With HSEsol, we obtain for Bi2Ti4Sb5As [Amm2, No. 38] (+2.4% biaxial (010) strain at constant perpendicular cell length) a calculated energy gap of 0.00 eV.

With PET-OMAD-S (machine-learned potential), we obtain for rutile SnO2 [P42/mnm, No. 136] ((110)-plane biaxial strain: +3.6%) an energy difference ΔE with respect to the unstrained lattice of 43.16 meV/atom and an average in-plane stress (tensile positive) of 14.62 GPa.

With DFT (r2SCAN), we obtain for Mn4Mg4Si3Ge [I4mm, No. 107] (remark: not the ground state; doubtful: the cells may be in different spin or electronic states, so their differences needn't come from the stated change) a lowest ω_opt(Γ) (< 0 if imaginary) of 110.2 cm⁻¹.

With SCAN, we obtain for ZrTi5O3 [P31m] (remark: doubtful: it includes the strain energy of another functional's geometry) a Ti2O–Zr2O mixing energy (P-3m1 endmembers as reference) of 43.81 meV/atom.